1. indium aluminum nitride (In2AlN3) (Cmc2_1), self-trapped hole polaron: r2SCAN meta-GGA (remark: no self-trapped carrier was found) self-trapping energy E_ST 0.00 eV
2. Pb0.111Mg0.889Se (Fm-3m), random alloy: r²SCAN+rVV10 mean separation between nearest-neighbor lead and selenium atoms 2.94 Å, mean separation between nearest-neighbor magnesium and selenium atoms 2.76 Å
3. HfTeS (P3m1): r²SCAN+rVV10 monolayer thickness excluding van der Waals radii 3.16 Å, single-layer strain on separation from the parent crystal 0.0 %, interlayer distance in the bulk crystal 6.37 Å, closest interlayer contact distance 3.89 Å
4. BaGeTeO6 (P312), Te vacancy: HSE06 hybrid DFT (3+/2+) CTL above the VBM 0.71 eV, (3+/2+) CTL below the CBM 4.32 eV, (2+/1+) CTL above the VBM 2.37 eV, (2+/1+) CTL below the CBM 2.65 eV, (1+/0) CTL above the VBM 2.38 eV, (1+/0) CTL below the CBM 2.64 eV
5. zinc oxide (ZnO), Cl–Na complex (ClO–NaZn): HSE06 hybrid DFT total magnetic moment in charge state 0 0 Bohr magnetons
6. CdI2-type HfS2, native S interstitial (S_i): HSE06 hybrid DFT (2+/0) CTL above the VBM 0.41 eV, (2+/0) CTL below the CBM 1.45 eV
7. polar orthorhombic HfO2 (Pca2_1), Ar_i diffusion, q=0: r2SCAN meta-GGA migration energy barrier along the [1 0 0] direction 1.58 eV, upper limit of the migration energy within the (0 1 0) plane 2.32 eV, upper bound on the 3D migration barrier 3.01 eV
8. V0.722Cr0.278Si2 (P6_222), random solid solution: r2SCAN meta-GGA mean abs. μ_spin in Cr spheres 0.43 Bohr magnetons, mean abs. μ_spin in V spheres 0.14 Bohr magnetons